DFT results

According to PBE+D3+SOC, Cd2SnGeO6 [R3] (+1% biaxial (0001) strain at constant perpendicular cell length) has a me* of 0.12 m0. According to GGA-PBE, NaLi2F3 [I4/mmm] (-1% uniaxial deformation along [001]) has a me* of 0.71 m0. At the r2SCAN+rVV10 level, Cs2PtI6 [Fm-3m] ((111) in-plane biaxial strain of +0.8%) shows a me* of 0.35 m0. At the AM05 level, In2Ga2AlN5 [C2221] (+1% uniaxial deformation along [010]) shows a me* of 0.11 m0. At the r²SCAN level, Li2VNbO6 [R-3] shows a me* of 0.60 m0. According to GGA-PBE, InGaPAs [I212121] (-1.5% uniaxial strain along [010]) (remark: doubtful: the gap is so narrow that the bands may be inverted) has a me* of 0.02 m0. At the GGA-PBEsol level, Ruddlesden-Popper Sr2TiO4 (at p = 2 GPa) (remark: doubtful) shows a me* of 0.58 m0. At the r²SCAN level, Rb2KAsF6 [Fm-3m] (+1.5% [001]/[110] shear strain) (remark: doubtful) shows a me* of 1.29 m0. According to r²SCAN, YAgSe2 [P212121] has a me* of 0.75 m0. According to r2SCAN+rVV10, Ba4SnZr5O15 [Cmmm] has a me* of 0.88 m0. According to r²SCAN, a sheet of Hf3ZrSe8 (+6% uniaxial strain along a shortest lattice vector, other dimensions held) (remark: doubtful: differences from other cells or methods may come from unequal k-meshes, smearings or other settings) has a me* of 0.38 m0. At the GGA-PBEsol level, Al2AsSb [R3m] shows a me* of 0.10 m0. At the GGA-PBEsol level, SiO2 [P213] (-1.2% uniaxial deformation along [110]) shows a me* of 0.55 m0. When SiO2 (amorphous) is measured, the electron mass is 0.5 m_e (film, tunnelling effective mass, thermally grown thin oxide, Fowler-Nordheim tunnelling). At the optB88-vdW level, Cd3Zn2S3Se2 [Cm] (+1.5% uniaxial deformation along [001]) shows a me* of 0.10 m0. According to DFT-LDA, PbCdSe2 [R-3m] (+3% biaxial (0001) strain at constant perpendicular cell length) (remark: doubtful: the gap is so narrow that the bands may be inverted) has a me* of 0.17 m0. According to r2SCAN+rVV10, Ba3ZrSn2O9 [Pmmm] (constrained to the Ba3ZrTi2O9 lattice) has a me* of 0.29 m0. At the GGA-PBEsol level, Nb2O5 [Pmm2] (+1% biaxial (010) strain at constant perpendicular cell length) shows a me* of 0.58 m0. In the lab, unstrained Nb2O5 (phase not stated) shows an electron mass of 3 m_e (density-of-states). At the GGA-PBEsol level, Na2TaNbO6 [Pm] shows a me* of 0.45 m0. At the AM05 level, La2LuAlO6 [P-6m2] shows a me* of 0.43 m0. According to optB88-vdW, Zn5Se4Te [Imm2] has a me* of 0.08 m0. According to PBE+U+D3(BJ), AgNa3O2 [R-3m] has a me* of 0.74 m0. According to r2SCAN+D3(BJ), 3R-GaSe ((0001) in-plane biaxial strain of +1%) has a me* of 0.14 m0. Measurements on unstrained GaSe (phase not stated) find an electron mass of 0.3 m_e (along c, direct-gap conduction band minimum). According to GGA-PBE, BaSrTi2O6 [Amm2] (+1.2% [010]/[001] shear strain) has a me* of 0.77 m0. At the GGA-PBEsol level, a sheet of W2MoTe2SSe3 (-0.75% biaxial strain in its plane) (remark: doubtful) shows a me* of 0.62 m0.